Nb<sub>3</sub>Ni<sub>3</sub>SnGeSi<sub>2</sub> (Pm) / PET-OMat-S (machine-learned potential) / frequency of the lowest Γ-point optical mode (negative values denote imaginary frequencies): 77.28 cm⁻¹
niccolite (NiAs), -1% biaxial strain in the (0001) plane / DFT-PBE / frequency of the lowest Γ-point optical mode (negative values denote imaginary frequencies): 135.1 cm⁻¹
ScIn2BN4 (P3m1) / PET-MAD-S 1.6 (machine-learned potential) / frequency of the lowest Γ-point optical mode (negative values denote imaginary frequencies): -314.7 cm⁻¹
ThHg<sub>2</sub> (P6<sub>3</sub>/mmc), -1.2% biaxial strain in the (10-10) plane / DFT (r2SCAN) / frequency of the lowest Γ-point optical mode (negative values denote imaginary frequencies): 58.39 cm⁻¹
Pd2Si (P-62m), at 7.5 GPa / PET-OMat-S (machine-learned potential) / frequency of the lowest Γ-point optical mode (negative values denote imaginary frequencies): 48.10 cm⁻¹
Rh (P63/mmc) / GFN1-xTB (tight binding) / frequency of the lowest Γ-point optical mode (negative values denote imaginary frequencies): 64.98 cm⁻¹
BAl3P2As2 (Pmm2) / GFN1-xTB (tight binding) / frequency of the lowest Γ-point optical mode (negative values denote imaginary frequencies): 54.06 cm⁻¹
HfZrO<sub>3</sub>S (Pmm2) / MACE-MPA-0+D3(BJ) (machine-learned potential) / frequency of the lowest Γ-point optical mode (negative values denote imaginary frequencies): 77.92 cm⁻¹
Ge2PBr, sheet, -2% biaxial strain in its plane / MACE-MPA-0 (machine-learned potential) / frequency of the lowest Γ-point optical mode (negative values denote imaginary frequencies): -33.01 cm⁻¹
L10 AlMn / DFT-PBEsol / frequency of the lowest Γ-point optical mode (negative values denote imaginary frequencies): 287.6 cm⁻¹
WMoS<sub>2</sub>Se<sub>2</sub> (P-6m2), at 4 GPa / PBE+D3(BJ) / frequency of the lowest Γ-point optical mode (negative values denote imaginary frequencies): 43.54 cm⁻¹
ZrNbGe<sub>4</sub> (F222) / PET-MAD-S 1.6 (machine-learned potential) / frequency of the lowest Γ-point optical mode (negative values denote imaginary frequencies): 88.65 cm⁻¹